Computed values

polar o-HfO2 co-doped on the cation sublattice with Al (6.25%) and Mo (3.12%), cell and ions relaxed to zero stress, single Hf29Al2MoO64 SQS cell by r2SCAN+rVV10 (remark: not checked against measurements) -> average high-frequency dielectric constant ε_∞ 4.79
Ag-doped m-HfO2 (P21/c), 6.25 cat% Ag, with 4.69% compensating O vacancies, cell and ions relaxed to zero stress, single Hf30Ag2O61 SQS cell by r2SCAN+rVV10 (remark: not checked against measurements) -> average high-frequency dielectric constant ε_∞ 4.58
La-P co-doped m-HfO2 (P21/c), 6.25 cat% La and 6.25 cat% P, cell and ions relaxed to zero stress, single Hf28La2P2O64 SQS cell by DFT (PBEsol) (remark: not checked against measurements) -> average high-frequency dielectric constant ε_∞ 4.79
monoclinic (P21/c) ZrO2 where Al occupies 6.25% of the cation sites and Cl occupies 3.12% of the anion sites, cell and ions relaxed to zero stress, single Zr30Al2O62Cl2 SQS cell by r2SCAN+rVV10 (remark: not checked against measurements) -> average high-frequency dielectric constant ε_∞ 4.79
polar o-Hf0.5Zr0.5O2 co-doped on the cation sublattice with Si (3.12%) and Ce (3.12%), cell and ions relaxed to zero stress, single Hf15Zr15SiCeO64 SQS cell by DFT (r2SCAN) (remark: not checked against measurements) -> average high-frequency dielectric constant ε_∞ 4.92
3.12 cat.% Sr-doped tetragonal HfO2 (P42/nmc) with 1.56% compensating plus 1.56% uncompensated vacancies on the O sites, cell and ions relaxed to zero stress, single Hf31SrO62 SQS cell by hybrid DFT (HSE06) (remark: not checked against measurements; the tetragonal cell is distorted, and is tetragonal only on average) -> average high-frequency dielectric constant ε_∞ 4.51
Tb-doped m-ZrO2 (P21/c), 18.8 cat% Tb, with 4.69% compensating O vacancies, cell and ions relaxed to zero stress, single Zr26Tb6O61 SQS cell by DFT (PBEsol) (remark: not checked against measurements) -> average high-frequency dielectric constant ε_∞ 5.04
Lu-doped tetragonal (P42/nmc) HfO2 with Lu on 6.25% of cation sites and compensating vacancies on 1.56% of O sites, coherent with the (111) plane of the polar phase at 0% biaxial strain, in its own most stable orientation, one SQS supercell (Hf30Lu2O63) by r2SCAN+rVV10 (remark: not checked against measurements; the tetragonal cell is distorted, and is tetragonal only on average) -> average high-frequency dielectric constant ε_∞ 4.69
tetragonal P42/nmc phase of ZrO2 with 12.5% of its cations replaced by Al, one adjacent cation plane after another along the c axis of the polar phase, and 3.12% of its O atoms removed for charge neutrality, Zr28Al4O62 cell at its equilibrium lattice parameters by DFT (r2SCAN) (remark: not checked against measurements; the tetragonal cell is distorted, and is tetragonal only on average; the cell is held, and may deform if free) -> average high-frequency dielectric constant ε_∞ 4.73
polar Pca2₁ Hf0.25Zr0.75O2 containing Al on 6.25% of cation sites together with compensating O-site vacancies on 1.56% of O sites, cell and ions relaxed to zero stress, single Zr23Hf7Al2O63 SQS cell by DFT (r2SCAN) (remark: not checked against measurements) -> average high-frequency dielectric constant ε_∞ 4.84
t-phase HfO2 (P42/nmc) doped with 12.5% La (cation-site basis) and 6.25% F (anion-site basis), cell and ions relaxed to zero stress, single Hf28La4O60F4 SQS cell by r2SCAN+rVV10 (remark: not checked against measurements; the tetragonal cell is distorted, and is tetragonal only on average) -> average high-frequency dielectric constant ε_∞ 4.59
polar orthorhombic (Pca21) HfO2 with Se on 3.12% of the anion sites, stress-free, Hf32O62Se2 cell by DFT-LDA (remark: not checked against measurements) -> average high-frequency dielectric constant ε_∞ 5.50
monoclinic (P21/c) ZrO2 with Y on 12.5% of the cation sites, Si on 6.25% of the cation sites and compensating vacancies on 3.12% of the O sites, stress-free, one quasi-random Zr26Y4Si2O62 cell by r2SCAN+rVV10 (remark: not checked against measurements; the monoclinic phase is strongly distorted) -> average high-frequency dielectric constant ε_∞ 4.55
Sr-Nb co-doped m-Hf0.5Zr0.5O2 (P21/c), 6.25 cat% Sr and 12.5 cat% Nb, cell and ions relaxed to zero stress, single Hf13Zr13Nb4Sr2O64 SQS cell by DFT (r2SCAN) (remark: not checked against measurements) -> average high-frequency dielectric constant ε_∞ 4.84
monoclinic (P21/c) Hf0.5Zr0.5O2 with La on 6.25% and Y on 6.25% of cation sites and compensating vacancies on 3.12% of O sites, cell and ions relaxed to zero stress, single Hf14Zr14La2Y2O62 SQS cell by DFT-LDA (remark: not checked against measurements) -> average high-frequency dielectric constant ε_∞ 5.05
Hf0.5Zr0.5O2, tetragonal, S.G. P42/nmc, cation sites 12.5% Sc and 6.25% Mo, cell and ions relaxed to zero stress, single Hf13Zr13Sc4Mo2O64 SQS cell by DFT-LDA (remark: not checked against measurements) -> average high-frequency dielectric constant ε_∞ 5.55
polar o-ZrO2 co-doped on the cation sublattice with Ge (3.12%) and Ce (3.12%), cell and ions relaxed to zero stress, single Zr30GeCeO64 SQS cell by DFT (r2SCAN) (remark: not checked against measurements) -> average high-frequency dielectric constant ε_∞ 5.07
polar o-ZrO2 co-doped on the cation sublattice with Sr (6.25%) and W (6.25%), cell and ions relaxed to zero stress, single Zr28Sr2W2O64 SQS cell by DFT (PBEsol) (remark: not checked against measurements) -> average high-frequency dielectric constant ε_∞ 5.57
Ge-doped tetragonal Hf0.75Zr0.25O2 (P42/nmc) with 3.12% of the cation sites substituted, cell and ions relaxed to zero stress, single Hf23Zr8GeO64 SQS cell by DFT (PBEsol) (remark: not checked against measurements) -> average high-frequency dielectric constant ε_∞ 5.26
polar orthorhombic (Pca21) Hf0.75Zr0.25O2 with Gd on 6.25% of the cation sites and compensating vacancies on 1.56% of the O sites, stress-free, one quasi-random Hf23Zr7Gd2O63 cell by DFT (PBEsol) (remark: not checked against measurements) -> average high-frequency dielectric constant ε_∞ 5.16
polar orthorhombic (Pca21) ZrO2 with Al on 6.25% of the cation sites and H on 3.12% of the anion sites, stress-free, one quasi-random Zr30Al2O62H2 cell by hybrid DFT (HSE06) (remark: not checked against measurements) -> average high-frequency dielectric constant ε_∞ 4.64
HfO2, tetragonal, S.G. P42/nmc, cation sites 6.25% Ca and 6.25% W, cell and ions relaxed to zero stress, single Hf28Ca2W2O64 SQS cell by hybrid DFT (HSE06) (remark: not checked against measurements; the tetragonal cell is distorted, and is tetragonal only on average) -> average high-frequency dielectric constant ε_∞ 4.40
tetragonal (P42/nmc) HfO2 with Gd on 12.5% of the cation sites and F on 6.25% of the anion sites, stress-free, one quasi-random Hf28Gd4O60F4 cell by DFT-LDA (remark: not checked against measurements; the tetragonal cell is distorted, and is tetragonal only on average) -> average high-frequency dielectric constant ε_∞ 4.97
Mg-doped tetragonal (P42/nmc) HfO2 with Mg on 6.25% of cation sites and compensating vacancies on 3.12% of O sites, coherent with the (001) plane of the polar phase at -2% biaxial strain, in its own most stable orientation, one SQS supercell (Hf30Mg2O62) by DFT (PBEsol) (remark: not checked against measurements; the tetragonal cell is distorted, and is tetragonal only on average) -> average high-frequency dielectric constant ε_∞ 5.01